Calculated properties

We ran AM05 on PdIn₂F₅ (P4/mmm) ((001) biaxial strain, ε∥ = +2%, ε⊥ = 0) and found that its N(E) within ~0.2 eV of EF is 0.065 states/eV per atom.

We ran DFT (PBEsol) on FeCo4Al5 (P4/mmm) and found that its N(E) within ~0.2 eV of EF is 0.495 states/eV per atom, its spin polarisation near the Fermi level is -30.53 % and its largest atomic spin magnetic moment is 0.393 μB.

When Ti₆NiBi₂ (P6̄2m) is calculated with PBEsol+SOC, the N(E) within ~0.2 eV of EF is 0.927 states/eV per atom.

We ran r2SCAN-L on Ti4Mo (I4/m) and found that its N(E) within ~0.2 eV of EF is 1.586 states/eV per atom.

We ran r2SCAN+rVV10 on Pd₈Mn (I4/mmm) and found that its N(E) within ~0.2 eV of EF is 0.866 states/eV per atom, its spin polarisation near the Fermi level is -26.41 % and its largest atomic spin magnetic moment is 4.242 μB.

We ran DFT (r2SCAN) on CuAuSn (I4/mmm) (biaxially strained by +1% in the (001) plane) and found that its N(E) within ~0.2 eV of EF is 0.287 states/eV per atom, its E(ε) − E(0) is 0.940 meV per atom and its average in-plane stress (tensile positive) is 0.864 GPa.

We ran DFT (r2SCAN) on Rb₂LiCdF₆ (Fm3̄m) (biaxially strained by -0.5% in the (001) plane) and found that its N(E) within ~0.2 eV of EF is 0.727 states/eV per atom, its E(ε) − E(0) is 0.292 meV per atom and its average in-plane stress (tensile positive) is -0.385 GPa.

When Nb (Im3̄m) (biaxially strained by +1.6% in the (110) plane) is calculated with AM05, the N(E) within ~0.2 eV of EF is 1.563 states/eV per atom and the average band velocity magnitude at EF is 5.406 10⁵ m/s.

When Mn (P6₃/mmc) (under a pressure of 10 GPa, starting symmetry P63/mmc) is calculated with MS1, the N(E) within ~0.2 eV of EF is 1.090 states/eV per atom.

When Zr₄RuSi₄ (C2/m) is calculated with revTPSS, the N(E) within ~0.2 eV of EF is 0.475 states/eV per atom.

We ran DFT (r2SCAN) on diamond cubic Sn ([001]–[110] shear strain: +1.5%) and found that its N(E) within ~0.2 eV of EF is 0.033 states/eV per atom, its E(ε) − E(0) is 0.765 meV per atom and its shear stress is 0.462 GPa.

We ran TASK on HfTa₂S₂Se₄ (P3m1) ((0001) biaxial strain, ε∥ = +4.5%, ε⊥ = 0) and found that its N(E) within ~0.2 eV of EF is 0.593 states/eV per atom.

When TiNb₂Sn (P4₂/mmc) is calculated with DFT (PBEsol), the N(E) within ~0.2 eV of EF is 1.573 states/eV per atom.

When Zn₂InSb₂ (I4/mmm) ((110) biaxial strain, ε∥ = +2.4%, ε⊥ = 0) is calculated with vdW-DF3-opt1, the N(E) within ~0.2 eV of EF is 0.332 states/eV per atom, the E(ε) − E(0) is 3.347 meV per atom and the average in-plane stress (tensile positive) is 1.491 GPa.

When Au4Zn2Al (I4/mmm) (+2.4% biaxial strain in the (001) plane, other dimensions held) is calculated with DFT (r2SCAN), the N(E) within ~0.2 eV of EF is 0.281 states/eV per atom and the average in-plane stress (tensile positive) is 5.535 GPa.

We ran DFT (PBEsol) on Fe₅Pt₂PdNi₂ (P4/mmm) (biaxially strained by -2.4% in the (100) plane) and found that its N(E) within ~0.2 eV of EF is 0.764 states/eV per atom, its spin polarisation near the Fermi level is -50.62 %, its largest atomic spin magnetic moment is 2.712 μB and its average in-plane stress (tensile positive) is -11.24 GPa.

We ran r2SCAN+rVV10 on HfN (P63/mmc) and found that its N(E) within ~0.2 eV of EF is 0.250 states/eV per atom.

We ran DFT (PBEsol) on Mn₅Fe₂Co₃ (P4/mmm) (remark: doubtful: the average over energy may be far from the value at the Fermi level itself, and can even change the other way) and found that its N(E) within ~0.2 eV of EF is 0.969 states/eV per atom.

We ran hybrid DFT (HSE06) on Sr4PdAu3 (Pmm2) (+1.5% uniaxial strain along [001]) (remark: doubtful) and found that its N(E) within ~0.2 eV of EF is 0.389 states/eV per atom.

We ran DFT-LDA on AuAsSe (P2₁/m) and found that its N(E) within ~0.2 eV of EF is 0.396 states/eV per atom.

We ran M06-SX on HfNbRuNi (P4mm) (remark: doubtful) and found that its N(E) within ~0.2 eV of EF is 0.422 states/eV per atom.

When BaSr₂Ca₃ (P4/mmm) (biaxially strained by +1% in the (100) plane) is calculated with DFT (r2SCAN), the N(E) within ~0.2 eV of EF is 1.466 states/eV per atom, the E(ε) − E(0) is 0.133 meV per atom and the average in-plane stress (tensile positive) is 0.003 GPa.

When NbMn₂Fe (P4/mmm) (at the lattice parameters of NbRu₂Fe) is calculated with DFT (r2SCAN), the N(E) within ~0.2 eV of EF is 1.061 states/eV per atom, the average band velocity magnitude at EF is 3.158 10⁵ m/s, the spin polarisation near the Fermi level is -53.35 % and the largest atomic spin magnetic moment is 3.148 μB.

We ran DFT (PBEsol) on Pd4Ag (R-3m) (-1% uniaxial strain along [11-20]) (remark: doubtful: the average over energy may be far from the value at the Fermi level itself, and can even change the other way) and found that its N(E) within ~0.2 eV of EF is 1.604 states/eV per atom.

We ran hybrid DFT (HSE06) on La₄Ag₂PbGa (R3̄m) and found that its N(E) within ~0.2 eV of EF is 0.752 states/eV per atom.

When AgZn2GaO4 (I-42m) (at 8 GPa) is calculated with DFT (PBEsol), the N(E) within ~0.2 eV of EF is 0.176 states/eV per atom.

When V₅Ru₂Fe (I4/mmm) (ε_[001] = +2%, uniaxial) is calculated with DFT (r2SCAN), the N(E) within ~0.2 eV of EF is 0.734 states/eV per atom, the E(ε) − E(0) is 5.755 meV per atom and the uniaxial normal stress (compression negative) is 7.293 GPa.

We ran DFT (r2SCAN) on Cu6Ge (R-3m) (at 2 GPa) and found that its N(E) within ~0.2 eV of EF is 0.272 states/eV per atom.

We ran hybrid DFT (HSE06) on Ta₃CrAl₂C₂ (P3m1) (biaxially strained by +2% in the (0001) plane) and found that its N(E) within ~0.2 eV of EF is 0.284 states/eV per atom, its E(ε) − E(0) is 12.68 meV per atom and its average in-plane stress (tensile positive) is 6.925 GPa.

When V2Ir5Mn (Amm2) (on the lattice of Ta2Ir5Mn) is calculated with vdW-DF-cx, the N(E) within ~0.2 eV of EF is 0.757 states/eV per atom, the spin polarisation near the Fermi level is -24.11 % and the largest atomic spin magnetic moment is 2.818 μB.

We ran PBEsol+SOC on VPt (Pm-3m) and found that its N(E) within ~0.2 eV of EF is 1.697 states/eV per atom, its largest atomic spin magnetic moment is 1.554 μB and its magnitude of the largest atomic orbital magnetic moment is 0.078 μB.

When BaLaGe2 (Cmcm) is calculated with HSE12s, the N(E) within ~0.2 eV of EF is 0.580 states/eV per atom.